Computed values

formula; system; functional; remark; initial-state Zn 1s binding-energy shift (relative to its element's mean in the defect-free film) [eV]; initial-state Zn 1s binding-energy shift (relative to the same atom without the defect) [eV]
amorphous Ga-Zn-O with Ga:Zn = 1:1; "Zn atom (bonded to 4 O and 1 H; to 5 O without the defect; 1.78 Å from the defect) at an O vacancy holding one H (charge +1; as H on metal; the missing O was bonded to 1 Ga and 3 Zn; nearest metals Zn at 1.7 Å, Zn at 2.0 Å, Ga at 2.1 Å, Zn at 2.9 Å and Ga at 3.4 Å)"; DFT-r2SCAN; "not checked against measurements; a learned potential made the glass; without the cell's charged background, about 0.2 eV higher per unit of positive charge; with the core hole its sign may differ"; 0.38; 0.67
amorphous Ga-Zn-O with Ga:Zn = 2:1; "Zn atom (bonded to 4 O; 3.81 Å from the defect) at an O vacancy (charge 0; the missing O was bonded to 3 Ga; nearest metals Ga at 1.3 Å, Ga at 1.8 Å, Ga at 2.9 Å, Zn at 3.4 Å and Ga at 3.5 Å)"; DFT-r2SCAN; "not checked against measurements; a learned potential made the glass; includes a lasting rearrangement of the glass; with the core hole its sign may differ"; 0.08; 0.25
melt-quenched amorphous InGaZnO4 (quench rate 3 K/ps); "Zn atom (neighbours O at 2.00, 2.00, 2.19 and 2.28 Å; H at 1.59 Å; nearest metal Zn at 2.96 Å; 1.59 Å from the defect) at interstitial H (charge -1; as H on metal; nearest metals Zn at 1.6 Å, Ga at 1.7 Å, Zn at 3.0 Å, Ga at 3.2 Å and In at 3.3 Å)"; DFT-r2SCAN; "not checked against measurements; a learned potential made the glass; usually not the lowest form at this charge; without the cell's charged background, about 0.2 eV higher per unit of positive charge; with the core hole its sign may differ"; 0.60; 0.23
amorphous In-Zn-O with In:Zn = 1:1; "Zn atom (bonded to 4 O; 2.95 Å from the defect) at an O vacancy holding two H (charge +2; as one H on metal and a hydroxyl; the missing O was bonded to 3 In; nearest metals In at 1.9 Å, In at 2.3 Å, In at 2.7 Å, Zn at 3.3 Å and Zn at 3.4 Å)"; DFT-r2SCAN; "not checked against measurements; a learned potential made the glass; includes a lasting rearrangement of the glass; without the cell's charged background, about 0.2 eV higher per unit of positive charge; with the core hole its sign may differ"; 0.26; 0.06
amorphous In-Zn-O with In:Zn = 1:3; "Zn atom (bonded to 3 O; to 4 O without the defect; 2.48 Å from the defect) at an O vacancy (charge 0; the missing O was bonded to 1 In and 3 Zn; nearest metals In at 1.7 Å, Zn at 1.8 Å, Zn at 2.1 Å, Zn at 2.5 Å and In at 3.3 Å)"; DFT-r2SCAN; "not checked against measurements; a learned potential made the glass; it may ionize in a larger cell; with the core hole its sign may differ"; 0.50; 0.71
a-In–Ga–Zn–O with cation ratio In:Ga:Zn = 1:3:2; "Zn atom (bonded to 4 O; 3.70 Å from the defect) at interstitial H (charge -1; as H on metal; nearest metals Zn at 1.6 Å, Ga at 1.9 Å, Ga at 2.7 Å, Zn at 2.7 Å and Zn at 3.6 Å)"; DFT-r2SCAN; "not checked against measurements; a learned potential made the glass; usually not the lowest form at this charge; without the cell's charged background, about 0.2 eV higher per unit of positive charge; with the core hole its sign may differ"; -0.35; -0.33
amorphous In-Ga-Zn oxide (In:Ga:Zn = 1:1:2); "Zn atom (with a share of the trapped electrons; neighbours O at 1.94, 2.05 and 2.23 Å; nearest metal In at 2.68 Å; 1.95 Å from the defect) at an O vacancy with one H 4.8 Å away (charge -1; as H on metal; the missing O was bonded to 1 In and 2 Zn; the metals nearest to the vacant site are In at 1.4 Å, Zn at 2.0 Å, Zn at 2.5 Å, Zn at 3.1 Å and Zn at 3.3 Å)"; DFT-r2SCAN; "not checked against measurements; a learned potential made the glass; metals trap two of the electrons, and in HSE06 such forms are almost never as stable as charge +1; without the cell's charged background, about 0.2 eV higher per unit of positive charge; with the core hole its sign may differ"; 0.68; 0.56
amorphous In-Zn-O with In:Zn = 1:5; "Zn atom (bonded to 4 O; 3.95 Å from the defect) at an O vacancy holding one H (charge +1; as H on metal; the missing O was bonded to 2 In and 2 Zn; nearest metals Zn at 2.0 Å, Zn at 2.0 Å, In at 2.2 Å, In at 2.9 Å and Zn at 3.2 Å)"; DFT-r2SCAN; "not checked against measurements; a learned potential made the glass; without the cell's charged background, about 0.2 eV higher per unit of positive charge; with the core hole its sign may differ"; 0.16; -0.02
amorphous In-Zn oxide (In:Zn = 1:2); "Zn atom (bonded to 4 O; 3.05 Å from the defect) at an O vacancy (charge +2; the missing O was bonded to 1 In and 3 Zn; nearest metals Zn at 2.5 Å, In at 2.8 Å, Zn at 2.9 Å, Zn at 3.0 Å and Zn at 3.1 Å)"; DFT-r2SCAN; "not checked against measurements; a learned potential made the glass; without the cell's charged background, about 0.2 eV higher per unit of positive charge; with the core hole its sign may differ"; -0.03; 0.04
a-In–Ga–Zn–O with cation ratio In:Ga:Zn = 2:1:3; "Zn atom (bonded to 3 O; to 4 O without the defect; 1.88 Å from the defect) at an O vacancy (charge 0; the missing O was bonded to 2 In, 1 Ga and 1 Zn; nearest metals In at 1.7 Å, Zn at 1.9 Å, Ga at 2.1 Å, In at 2.7 Å and Zn at 3.7 Å)"; DFT-r2SCAN; "not checked against measurements; a learned potential made the glass; with the core hole its sign may differ"; 0.49; 0.78
amorphous In-Zn-O with In:Zn = 2:1; "Zn atom (neighbours O at 1.91, 2.03 and 2.05 Å; H at 1.67 Å; nearest metal Zn at 2.84 Å; 1.67 Å from the defect) at interstitial H (charge -1; as H on metal; nearest metals Zn at 1.7 Å, In at 2.1 Å, In at 3.0 Å, Zn at 3.3 Å and In at 3.9 Å)"; DFT-r2SCAN; "not checked against measurements; a learned potential made the glass; usually not the lowest form at this charge; without the cell's charged background, about 0.2 eV higher per unit of positive charge; with the core hole its sign may differ"; 0.36; -0.05
amorphous Ga-Zn oxide (Ga:Zn = 1:2); "Zn atom (bonded to 4 O; 3.13 Å from the defect) at interstitial H (charge -1; as H on metal; nearest metals Zn at 1.7 Å, Ga at 1.7 Å, Zn at 2.7 Å, Zn at 3.0 Å and Zn at 3.1 Å)"; DFT-r2SCAN; "not checked against measurements; a learned potential made the glass; usually not the lowest form at this charge; without the cell's charged background, about 0.2 eV higher per unit of positive charge; with the core hole its sign may differ"; -0.35; 0.18